Simulation summary

With HSE06, we obtain for the (100) surface of Cs2RuO2Cl4 (I4/mmm) (3.6 Å film) an average distance from each atom to its closest neighbor of 2.389 Å, a slab thickness d between the centres of the outermost atoms of 3.397 Å and a smallest interatomic separation of 1.694 Å. Calculations on a SnGaPt₂Ca(100) slab (P4/nmm) (8.5 Å film) with r2SCAN yield an average distance from each atom to its closest neighbor of 2.645 Å, a slab thickness d between the centres of the outermost atoms of 7.932 Å and a smallest interatomic separation of 2.478 Å. Calculations on an isolated sheet of Ga₂In₂S₃Se (Cm) (1 layer) with r²SCAN+D3(BJ) yield an average distance from each atom to its closest neighbor of 2.388 Å, a thickness excluding van der Waals radii of 5.020 Å, a lattice parameter along the a axis of 3.754 Å and a cell parameter along the b axis of 6.518 Å. With PBEsol, we obtain for the (001) surface of CsAgTeS3 (P21/c) (4.1 Å film) an average distance from each atom to its closest neighbor of 2.485 Å, a slab thickness d between the centres of the outermost atoms of 5.451 Å and a smallest interatomic separation of 2.130 Å. Calculations on a CuAg₄La₅(101) slab (P4/mmm) (7.2 Å film) with r2SCAN yield an average distance from each atom to its closest neighbor of 2.994 Å, a slab thickness d between the centres of the outermost atoms of 6.235 Å and a smallest interatomic separation of 2.600 Å. Calculations on an isolated sheet of GaIn₇Se₈ (Cm) (2 layers) with r²SCAN+D3(BJ) yield an average distance from each atom to its closest neighbor of 2.594 Å, a thickness excluding van der Waals radii of 13.85 Å and an average interlayer distance d of 8.410 Å. Calculations on an Al₄ScY₅(110) slab (P4/mmm) (5.0 Å film) with r2SCAN yield an average distance from each atom to its closest neighbor of 3.072 Å, a slab thickness d between the centres of the outermost atoms of 3.413 Å and a smallest interatomic separation of 3.055 Å. With r2SCAN, we obtain for a PdPtMgGe(110) slab (F4̄3m) (4.4 Å film) an average distance from each atom to its closest neighbor of 2.570 Å, a slab thickness d between the centres of the outermost atoms of 2.693 Å and a smallest interatomic separation of 2.508 Å. With r2SCAN, we obtain for a WSi₂C₃(010) slab (Imm2) (9.6 Å film) an average distance from each atom to its closest neighbor of 1.843 Å, a slab thickness d between the centres of the outermost atoms of 8.151 Å and a smallest interatomic separation of 1.758 Å. With r2SCAN, we obtain for an Ir₃RuLa₂(101̄0) slab (P6₃/mmc) (4.7 Å film) an average distance from each atom to its closest neighbor of 2.760 Å, a slab thickness d between the centres of the outermost atoms of 3.466 Å and a smallest interatomic separation of 2.554 Å. With r2SCAN, we obtain for an AlIr₂TaSr(100) slab (I4̄m2) (8.4 Å film) an average distance from each atom to its closest neighbor of 2.628 Å, a slab thickness d between the centres of the outermost atoms of 6.589 Å and a smallest interatomic separation of 2.456 Å. Calculations on a Pd₅Sc₄Y(110) slab (P4/mmm) (9.4 Å film) with r2SCAN yield an average distance from each atom to its closest neighbor of 2.737 Å, a slab thickness d between the centres of the outermost atoms of 7.490 Å and a smallest interatomic separation of 2.665 Å. Calculations on an α-VSr₂O₄(100) slab (7.6 Å film) with r2SCAN yield an average distance from each atom to its closest neighbor of 2.073 Å, a slab thickness d between the centres of the outermost atoms of 6.199 Å and a smallest interatomic separation of 1.797 Å. Calculations on an YFrO₂(112̄0) slab (P6₃/mmc) (7.1 Å film) with r2SCAN yield an average distance from each atom to its closest neighbor of 2.367 Å, a slab thickness d between the centres of the outermost atoms of 7.131 Å and a smallest interatomic separation of 2.105 Å. Calculations on a (110) slab of AgAu₈ (about 12 Å thick ({100} on the underlying cubic axes), with Cu for the outermost Au) with PBEsol yield an average distance from each atom to its closest neighbor of 2.682 Å, a thickness excluding van der Waals radii of 9.392 Å and a nearest-neighbour distance from a substitution site to the rest of the slab of 2.575 Å. Calculations on the (11-20) surface of CoAg2Cu (R3m) (5.4 Å film) with r2SCAN yield an average distance from each atom to its closest neighbor of 2.498 Å, a slab thickness d between the centres of the outermost atoms of 4.330 Å and a smallest interatomic separation of 2.247 Å.